Simulation summary

When hexagonal Ni₄AlAs₃ in P6̄m2 is calculated with r2SCAN, the reflectivity (450 nm) is 46 %, the reflectivity (550 nm) is 59 %, the reflectivity (633 nm) is 58 % and the reflectivity (650 nm) is 59 %.
We ran r2SCAN on ZrPdZnIn in F-43m and found that its reflectivity (450 nm) is 43 %, its reflectivity (550 nm) is 44 %, its reflectivity (633 nm) is 48 % and its reflectivity (650 nm) is 49 %.